Calculated properties

| Compound | Symmetry | Case | Functional | Remark | Result |
|---|---|---|---|---|---|
| RbTi2Br9 | P2/c | Ba on Rb's site | hybrid DFT (HSE06) | - | ε(+/0) − E_v 1.89 eV; E_c − ε(+/0) 0.80 eV |
| YV0.25Mn0.75O3 | Pnma | configurationally random alloy | r2SCAN+U | - | average magnitude of the local Mn spin moment (atomic spheres) 3.37 Bohr magnetons; average magnitude of the local V spin moment (atomic spheres) 1.46 Bohr magnetons |
| Sc2Se3 | Fddd | interstitial Sc, in the growth that favours it most | r2SCAN with HSE06 band edges | further charges may be stable | formation energy ΔE_f with the Fermi level at the center of the bandgap -1.41 eV |
| rhombohedral Ba7Zr(BO3)6 | R-3 | missing B atom (VB) | hybrid DFT (HSE06) | - | ε(-/3-) − E_v 3.00 eV; E_c − ε(-/3-) 2.74 eV |
| m-HfO2 | - | Sr-La pair (SrHf–LaHf) | PBE0 | - | binding energy of the complex ((La_Hf–Sr_Hf) (q = -3) from La_Hf (q = -1) + Sr_Hf (q = -2), positive if bound) -0.25 eV |
| rhombohedral La2NiMnO6 | R-3 | (10-11) surface, ending in half a plane of Ni over O | r2SCAN+U | - | E_surf 1.61 J m⁻² |
| orthorhombic TlCuHfS3 | Cmcm | (010) facet, Tl-terminated, with 2 S beneath | DFT (r2SCAN) | - | calculated electronic band gap of the surface 1.05 eV |
| cubic CaF2 | Fm-3m | vacancy-O pair (VCa–OF) | hybrid DFT (HSE06) | the host may rearrange around O_F–v_Ca(-1); O_F–v_Ca can rearrange into a lower defect | ε(-/2-) − E_v 3.73 eV; E_c − ε(-/2-) 5.72 eV |
| rutile GeO2 | - | vacancy-As pair (VO–AsGe) | hybrid DFT (HSE06) | - | ε(3+/+) − E_v 1.50 eV; E_c − ε(3+/+) 2.24 eV; ε(+/-) − E_v 3.63 eV; E_c − ε(+/-) 0.11 eV |
| tetragonal LaOF | P4/nmm | H at an interstitial site (H_i) | DD-RSH-CAM | - | ε(+/-) − E_v 4.74 eV; E_c − ε(+/-) 3.31 eV |
| orthorhombic ordered Mg0.5Zn0.5O | Pmc2_1 | (100) facet, ZnO-terminated, with MgO beneath, from the bulk band edges | hybrid DFT (HSE06) | - | ionization potential (IP) 7.62 eV |
| zinc-blende GaAs | - | N hopping between interstitial positions, q=-1 | RPA+ on r2SCAN's orbitals | - | energy barrier for migration in three dimensions 1.63 eV |
| ZrGe0.35Si0.65O4 | I4_1/a | configurationally random alloy | DFT (r2SCAN) | - | E_form -3.16 eV/atom |
| orthorhombic Y3InO | Ama2 | (010) facet, In-terminated, with 3 Y beneath | r2SCAN+rVV10 | - | E_surf 1.16 J m⁻² |
| monoclinic AgAlSeS | Cc | S-on-Al antisite (SAl), in the growth that favours it most | r2SCAN with HSE06 band edges | - | defect formation energy at the valence band maximum (q = +2) 2.72 eV; defect formation energy at the valence band maximum (q = +1) 2.37 eV; defect formation energy at the valence band maximum (q = 0) 2.95 eV; defect formation energy at the valence band maximum (q = -1) 4.15 eV; defect formation energy at the valence band maximum (q = -2) 5.94 eV; defect formation energy at the valence band maximum (q = -3) 8.28 eV |
| monoclinic Ba2CaAl2As4 | C2/m | Cr-on-Al substitution (CrAl), in the growth that favours it most | r2SCAN+rVV10 with HSE06 band edges | - | formation energy ΔE_f with the Fermi level at the center of the bandgap 0.52 eV |
| tetragonal Si3C | P-4m2 | (100) facet, SiC-terminated, with 2 Si beneath | DFT (r2SCAN) | - | vacuum work function 4.34 eV |
| AgInW2O8 | P2/c | In on Ag's site, in the growth that favours it most | r2SCAN with HSE06 band edges | further charges may be stable | formation energy ΔE_f with the Fermi level at the center of the bandgap 0.72 eV |
| orthorhombic ordered MgSe0.8S0.2 | Immm | S self-interstitial (S_i) | r2SCAN with HSE06 band edges | - | free-to-bound emission linewidth at 300 K (electron capture in charge state +1) 0.38 eV |
| Nb2P4O15 | P21 | F on O's site, site 2a at 0.16 0.21 0.32 | hybrid DFT (HSE06) | further charges may be stable | ε(+/0) − E_v 3.65 eV; E_c − ε(+/0) 1.69 eV |
| rhombohedral YZnPO | R-3m | H at an interstitial site (H_i), in the growth that favours it most | r2SCAN with HSE06 band edges | - | formation energy ΔE_f with the Fermi level at the center of the bandgap 0.76 eV |
| kesterite Cu2BeSnSe4 | - | Sn-on-Cu antisite (SnCu), site 2c at 0 0.5 0.25, in the growth that favours it most | r2SCAN with HSE06 band edges | further charges may be stable | formation energy ΔE_f with the Fermi level at the center of the bandgap 2.02 eV |
| LaCrOS2 | Pnma | O migration by the vacancy mechanism, charge: -2, path: the easiest | HSE06 on a learned potential's paths | - | migration energy barrier 1.29 eV |
| orthorhombic Sr3Ag4In4 | Immm | (100) facet, Sr3Ag4In4-terminated, with Sr3Ag4In4 beneath | DFT (r2SCAN) | - | mean in-plane tensile surface stress 0.5 N/m |